Calculated properties

Formula; Space group; Theory; Coefficient of the k-linear term in the conduction-band-edge spin splitting calculated with r2SCAN [eV Å]; r2SCAN Rashba fraction of the CBM spin texture [%]; r2SCAN VBM valley splitting [meV]
tetragonal ZnBe₃Te₄; I4̄2m, tetragonal; r²SCAN with spin-orbit coupling; 0.01; 0.00; 0.000